* tetragonal Ta₂Ir₅RuGe₄ (tantalum iridium ruthenium germanide) (I4/mmm), (001) in-plane biaxial strain of +2.4%: r²SCAN volume 15.0 Å³/atom